DFT results

We ran DFT-r2SCAN on near-interface C_O in an a-SiO2/a-InGaZnO4 stack (2.5 Å deep in a-InGaZnO4, measured from interface 2) (remark: one site in one model; a metastable level in HSE06; the glass itself may hold the carrier; includes a wider rearrangement of the stack; its depth differs with its charge; the same calculation in HSE06 missed its lab check) and found that its transition level above valence band of amorphous InGaZnO4 (+1/0) is 1.39 eV and its transition level above valence band of amorphous InGaZnO4 (-1/-2) is 1.03 eV.